First-principles data

Crystal	Space group	Case	Functional	Remark	Result
amorphous Ta₂O₅ surface with an OH density of 4.7 nm⁻²	-	reaction O-H* + Mo(cht)(CO)3 → O-Mo(CO)3(cht·H)* (Mo(cht)(CO)3 = tricarbonyl(cycloheptatriene)molybdenum), in-plane cell area 1.27 nm²	r²SCAN+rVV10	not checked against measurements; one patch of a glass that a learned potential made; the slab has a lower form	E(adsorbed products) − E(separated reactants) -0.94 eV
single Al atom on S-deficient freestanding monolayer 1T-SnS₂, one S atom removed from the top surface	-	-	HSE06+rVV10 on r²SCAN+rVV10 geometries	the same calculation in r2SCAN+rVV10 missed its lab check; may not be converged; the highest hop lies on one face, not in the crossing	transition-state energy relative to the isolated atom, for passage through the sheet -2.25 eV; energy difference between the penetration transition state and an adatom on the pristine sheet, positive if the transition state is higher 1.18 eV
layered hexagonal (held flat) Ga0.75Sc0.25N with Gd on 12.5% of the cation sites	-	stress-free, one quasi-random Ga30Sc12Gd6N48 cell	DFT (r2SCAN)	not checked against measurements	unit-cell parameter a 3.507 angstrom; c lattice parameter 4.692 angstrom
amorphous TiO₂ surface with an OH density of 4.1 nm⁻²	-	reaction [C4H9S]* + Ru(EtCp)2 → EtCp* + [C4H9S]Ru(EtCp) (Ru(EtCp)2 = bis(ethylcyclopentadienyl)ruthenium) at a full inhibitor layer of butanethiol (bound by BuSH + OH* → C4H9S* + H2O; 2.7 per nm²), at a gas pressure of 10 Pa, in a 1.46 nm² simulation cell	transition-state theory on r²SCAN+rVV10	not checked against measurements; from a constrained structure, not a true saddle; one patch of a glass that a learned potential made; the constraint may raise the top; the products lie above the transition state; with estimated vibrations	activation energy of the reaction from the adsorbed state, from the local Arrhenius slope at 250 °C 1.96 eV; log₁₀ of the Arrhenius prefactor for the surface reaction starting from the adsorbed state, in s⁻¹, at 250 °C 12.7; log10[k(250 °C)/s⁻¹] for the adsorbed precursor state reacting -6.2; log10 of the reactive sticking coefficient at 250 °C -17.4
ZnInGaO₄	R3m, No. 160	cobalt-on-gallium substitution (CoGa), ordered structural model, uncharged, 2 unpaired electrons per defect, orientation-averaged	HSE06 (partly with r²SCAN force constants) + T-matrix and Boltzmann transport	the same calculation in r2SCAN missed its lab check; leaves out scattering by the defect's spin or reorientation; the real, disordered material conducts heat much less well	k_L (300 K, defect conc. 1e17 cm⁻³) 25.4 W/mK; κ_L at room temperature with 1 × 10¹⁸ defects/cm³ 25.4 W/mK; κ_ph (T = 300 K, n_def = 1 × 10¹⁹ cm⁻³) 25.4 W/mK; lattice thermal conductivity at room temperature for a defect concentration of 1 × 10²⁰ cm⁻³ 25.0 W/mK; phonon heat conductivity for 1 × 10²¹ defects per cubic centimeter at room temperature 22.4 W/mK
SiFN(CH₃)₂ adsorbate on Ni-terminated δ-Ni₂Si(100) (lattice axes b < a < c)	-	-	rev-vdW-DF2	-	total net Bader charge summed over the adsorbate atoms 0.23 e; adsorption-induced work function change at a coverage of one adsorbate per 1.05 nm² -0.59 eV; highest harmonic vibrational frequency of the adsorbate 3049 cm^-1
α-cristobalite SiO2(101) with 4.9 single silanols per nm², after adsorbing 2.5 HF per nm²	-	reaction HF(g) → HF(surface, split or whole), 1.63 nm² cell	rev-vdW-DF2//r²SCAN+rVV10	not checked against measurements	mean reaction energy between zero coverage and this coverage -0.99 eV; mean reaction energy between 1.2 nm⁻² and this coverage -1.02 eV
pseudomorphically strained Au thin film on an adsorbate-free W-terminated WC(0001) substrate	-	-	r²SCAN+rVV10	-	epitaxial strain vs. relaxed fcc (111) of the film material (tension > 0) 0.3 %